Computed values

La2NiCuBi4 [P-4m2]
functional: r2SCAN+rVV10
band centre from the Fermi level (filled shells, Cu 3d): -3.25 eV
electrons per atom (filled shells, Bi 6s): 1.7
band centre from the Fermi level (filled shells, Bi 6s): -11.01 eV
electrons per atom (filled shells, Bi 6p): 3.4
band centre from the Fermi level (filled shells, Bi 6p): -2.70 eV

Ge4Te2SeS [Fmm2]
functional: r2SCAN+rVV10
band centre from the Fermi level (filled shells, Te 5p): -3.68 eV
electrons per atom (filled shells, Se 4p): 4.3
band centre from the Fermi level (filled shells, Se 4p): -3.57 eV
electrons per atom (filled shells, S 3p): 4.5
band centre from the Fermi level (filled shells, S 3p): -3.80 eV

Cu2GaSe2S [Cc]
functional: r²SCAN
band centre from the Fermi level (filled shells, Se 4p): -3.38 eV
electrons per atom (filled shells, S 3p): 4.8
band centre from the Fermi level (filled shells, S 3p): -3.83 eV

Ba₂In₂Sn₂As (barium indium tin arsenide) [C2/m]
functional: r²SCAN
band centre from the Fermi level (filled shells, As 4p): -2.01 eV

HfTi₃Sn₂C₂ (hafnium titanium tin carbide) [P3m1]
functional: r²SCAN
band centre from the Fermi level (filled shells, Sn 5p): -3.54 eV
electrons per atom (filled shells, C 2p): 3.4
band centre from the Fermi level (filled shells, C 2p): -3.78 eV

Sc₂AsP [P6₃/mmc]
functional: r²SCAN
band centre from the Fermi level (filled shells, P 3p): -2.84 eV

Ce₂SBr₂ [R3̄m]
functional: r2SCAN+rVV10
band centre from the Fermi level (filled shells, Br 4p): -4.93 eV

U2Cr30P19 [P-6]
functional: r²SCAN
band centre from the Fermi level (filled shells, P 3p): -4.74 eV

AgSn₂SeS₃ [R3̄m]
functional: r2SCAN+rVV10
band centre from the Fermi level (filled shells, Se 4p): -3.62 eV
electrons per atom (filled shells, S 3p): 4.6
band centre from the Fermi level (filled shells, S 3p): -4.01 eV

Ra₂YbAg₅S₆ (radium ytterbium silver sulfide) [C2/m]
functional: r²SCAN
band centre from the Fermi level (filled shells, S 3p): -2.40 eV

CrSnS₂ (chromium tin sulfide) [C2/m]
functional: r²SCAN
band centre from the Fermi level (filled shells, S 3p): -3.14 eV

Ca₂Ni₃GaAs₄ (calcium nickel gallium arsenide) [P4̄m2]
functional: r²SCAN
band centre from the Fermi level (filled shells, As 4s): -11.83 eV
electrons per atom (filled shells, As 4p): 3.9
band centre from the Fermi level (filled shells, As 4p): -4.29 eV

Ta₂MoTe₂S₄ [P3m1]
functional: r2SCAN+rVV10
band centre from the Fermi level (filled shells, Te 5p): -3.10 eV
electrons per atom (filled shells, S 3p): 4.4
band centre from the Fermi level (filled shells, S 3p): -3.42 eV

Ca2LaScSe4 [P2/m]
functional: r2SCAN+rVV10
band centre from the Fermi level (filled shells, Se 4p): -4.51 eV

KEuFe₄P₄ (potassium europium iron phosphide) [P4/mmm]
functional: r²SCAN
band centre from the Fermi level (filled shells, Fe 3d): -2.55 eV
electrons per atom (filled shells, P 3p): 3.9
band centre from the Fermi level (filled shells, P 3p): -3.64 eV

B2 InTe
functional: r2SCAN+rVV10
band centre from the Fermi level (filled shells, Te 5p): -2.52 eV

Ca₅PuTe₆ (calcium plutonium telluride) [C2/m]
functional: r2SCAN+rVV10
band centre from the Fermi level (filled shells, Te 5p): -3.65 eV

Np₃Te₄ (neptunium telluride) [I4̄3d]
functional: r2SCAN+rVV10
band centre from the Fermi level (filled shells, Te 5p): -3.91 eV

Y₆BiSb₂As₃ [C2/m]
functional: r2SCAN+rVV10
band centre from the Fermi level (filled shells, As 4p): -2.60 eV

HfTeSe [P21/m]
functional: r2SCAN+rVV10
band centre from the Fermi level (filled shells, Se 4p): -3.51 eV

Y₈Bi₃AsTe₄ [R3̄m]
functional: r2SCAN+rVV10
band centre from the Fermi level (filled shells, Te 5p): -4.41 eV

Y₄AsP₃ [Cmmm]
functional: r²SCAN
band centre from the Fermi level (filled shells, P 3p): -2.24 eV

ThGeTe [I4/mmm]
functional: r2SCAN+rVV10
band centre from the Fermi level (filled shells, Ge 4p): -2.16 eV
electrons per atom (filled shells, Te 5s): 1.6
band centre from the Fermi level (filled shells, Te 5s): -11.45 eV
electrons per atom (filled shells, Te 5p): 4.3
band centre from the Fermi level (filled shells, Te 5p): -3.17 eV

Sc₆C₂Bi₃ [I4/mmm]
functional: r²SCAN
band centre from the Fermi level (filled shells, Bi 6p): -3.09 eV